Calculated properties

Calculations on the band of the Si-O stretch of OH bonded to Ru and Si (one mode per cell) at the reacting site before the step O-Ru(EtCp)* + N2H4 → O-Ru(NHNH2)* + EtCpH (earlier: Ru(EtCp)(dmpd) binds at O-H and loses dmpd as Hdmpd; dmpd = 2,4-dimethylpentadienyl) on Q³ α-cristobalite SiO2(101) surface (4.9 SiOH nm⁻²) (1.6 nm² cell) with r2SCAN+rVV10 yield a mean length of the stretching bonds of 1.658 Å, a Cartesian force constant between the bond's two atoms (along the bond) of 21.2 eV/Å² and a share of the named motion in the band of 76 %.